Task: estimate the r2SCAN+rVV10 result for ordered CdSe<sub>0.2</sub>S<sub>0.8</sub> in R3m, #160.
Answer: upper limit of the phonon spectrum 299 cm⁻¹, first moment of the normalized phonon density of states 165 cm⁻¹, T<sub>D</sub> derived from the average phonon frequency 316 K, largest phonon DOS gap 33 cm⁻¹, zero-point energy (ZPE) 30.6 meV/atom and constant-volume specific heat capacity at 298 K 0.303 kJ/(kg K)